| compound | case | functional | remark | spin multiplicity of the ground state |
|---|---|---|---|---|
| gaseous Rh(NH2)⁻ | anion of: amidorhodium | ωB97M-V//ωB97X-D3(BJ) | spin-contaminated | 2 |